Computed values

Q: What does DFT (r2SCAN) give for P_Al at the Σ3 (112)[1-10] STGB in CsCl-type NiAl (one solute per 0.80 nm² of GB, occupying the Al site that is most compressed) (remark: not checked against measurements)?
A: The segregation energy E_seg (zero: solute substituting in bulk NiAl, negative: bound) is -0.10 eV.